{"compound": "V2Co3", "space_group": "I4/mmm, tetragonal", "method": "r²SCAN", "average volume per atom [Å^3/atom]": 11}